{"formula": "amorphous Ti35Al15N50 with one Ti atom replaced by Re", "case": "mean over sites", "xc": "PBEsol on r²SCAN geometries", "remark": "not checked against measurements; a learned potential made the glass; some hops don't start from their lowest state; sites were chosen for an easy hop of the host's atom", "ΔE‡ for the hop into a neighboring Ti vacancy [eV]": 0.75}
{"formula": "amorphous Ti38B25N37 with one Ti atom replaced by Be", "case": "mean over sites", "xc": "RPBE on r²SCAN geometries", "remark": "not checked against measurements; a learned potential made the glass; some hops don't start from their lowest state; sites were chosen for an easy hop of the host's atom", "ΔE‡ for the hop into a neighboring Ti vacancy [eV]": 0.22}
{"formula": "amorphous Ti47N33O20 with one Ti atom replaced by Zn", "case": "mean over sites", "xc": "PBEsol on r²SCAN geometries", "remark": "not checked against measurements; a learned potential made the glass; some hops end in hardly any well; only 1 site gave a value; sites were chosen for an easy hop of the host's atom", "ΔE‡ for the hop into a neighboring Ti vacancy [eV]": 0.22, "vacancy-hop activation energy relative to Ti self-diffusion (migration barrier difference minus binding energy) [eV]": -1.01}
{"formula": "Pt on Ti's site in amorphous TiB2", "case": "mean over sites", "xc": "DFT (r2SCAN)", "remark": "not checked against measurements; a learned potential made the glass; sites were chosen for an easy hop of the host's atom", "ΔE‡ for the hop into a neighboring Ti vacancy [eV]": 0.98}